DFT results

CrRh4(110) surface [I4/m], 8.4-Å-thick slab / DFT (PBEsol) / net magnetization 0.21 μB/atom
Ti2GaC MAX phase(10-10) surface, 10.5-Å-thick slab / DFT (r2SCAN) / average nearest-neighbor distance ⟨dNN⟩ 2.240 Å / vertical distance between the film's topmost and bottommost nuclei 9.310 Å / min. internuclear distance 2.030 Å
HfBiTe [R-3m], free-standing 2D crystal, 1-layer / optB88-vdW (remark: doubtful: it includes the strain energy of another functional's geometry) / E_f -0.27 eV atom⁻¹
Rh7Co2 [P-31m] / DFT (PBEsol) (remark: not the ground state) / calculated VBM–CBM gap 0.00 eV
ilmenite-type MgGeO3 [R-3], ruthenium-for-germanium substitution, 25% Ru doping / rSCAN / net spin magnetization integrated over the cell 2 Bohr magnetons / largest local spin magnetic moment μ_spin 1.548 Bohr magnetons
VPd2Ag(110) surface [P4/mmm], 9.8-Å-thick slab / OFR2 / workfunction 4.47 eV
Rh5GaS8 [F222] / hybrid DFT (HSE06) / DOS near EF (about ±0.4 eV) 0.289 states/eV per atom
NbVRu2 [P4/mmm] / DFT (PBEsol) / E_f -0.24 eV atom⁻¹
Zr3RuFe2 [P4/mmm] / DFT (r2SCAN) (remark: doubtful) / bulk modulus 123 GPa
bromellite (BeO), silicon-for-oxygen substitution, substituted fraction x = 1/24 / HSE12 / calculated width of the largest electronic gap close to EF 3.381 eV / calculated gap between the highest occupied and lowest unoccupied levels 2.355 eV / net spin magnetization integrated over the cell 2 Bohr magnetons / largest local spin magnetic moment μ_spin 0.549 Bohr magnetons [expt.: undoped BeO (P63mc): band gap = 10.6 eV]
TiCo2Ni3Al4 [P4mm], lead-for-aluminum substitution (site 3 of 4), substituted fraction x = 1/16 / TM (remark: doubtful: it includes the strain energy of another functional's geometry) / substitutional energy 2.87 eV
Ni2In3Sn [Pn-3m] / DFT (r2SCAN) / density 8.216 g/cm^3 / average nearest-neighbor distance ⟨dNN⟩ 2.671 Å / cell parameter a 6.168 Å / average distance between Sn and its 4 nearest neighbours 2.671 Å / average distance between In and its 4 nearest neighbours 2.671 Å
Pb2SnS3, slab cut parallel to the (100) plane, t_film ≈ 8 Å, surface ∥ parent {110}_cubic, outermost Pb → Hg / r2SCAN+rVV10 / conduction band minimum below the vacuum level 4.56 eV
Mg2NF(001) surface [I4_1/amd], 10.0-Å-thick slab / DFT (PBEsol) / ionization potential (IP) 4.19 eV
CaRuCuSi2, slab cut parallel to the (100) plane, thickness: approx. 8 Å / MGGAC / calculated VBM–CBM gap 0.00 eV
stannite-type CuZn2InS4(100) surface, 10.8-Å-thick slab / HISS / calculated minimum direct energy gap 2.903 eV
ScZrGa4 [Imm2] / HSE12 / calculated VBM–CBM gap 0.00 eV
Ta2Cr [I4/mmm], (001) surface, 4.8 Å film / r2SCAN+rVV10 / surface energy per unit area 3.07 J/m^2
Ta2AuAl [P4mm] / MACE-MPA-0 (machine-learned potential) / frequency of the lowest Γ-point optical mode (negative values denote imaginary frequencies) 47.57 cm⁻¹
Y3Ag8(110) surface [C2/m], 7.6-Å-thick slab / MS0 (remark: doubtful: the cells may differ in a second way, such as a distortion that only some of them made, so their differences needn't come from the stated change) / workfunction 3.75 eV
AgSn5 [Cmmm] / DFT (r2SCAN) / E_f 0.24 eV atom⁻¹
TbIr2Si2(100) surface [P4/nmm], 6.1-Å-thick slab / hybrid DFT (HSE06) (remark: doubtful: it includes the strain energy of another functional's geometry) / surface energy per unit area 1.90 J/m^2
V4W3Cr(110) surface [P4/mmm], 6.4-Å-thick slab / HISS / calculated VBM–CBM gap 0.00 eV
YInAl6N8 [Pm], mercury-for-aluminum substitution (site 2 of 6), substituted fraction x = 1/12 / hybrid DFT (HSE06) (remark: doubtful: the run may have ended in a false, metastable or unconverged electronic or spin state) / calculated width of the largest electronic gap close to EF 1.480 eV / calculated gap between the highest occupied and lowest unoccupied levels 0.000 eV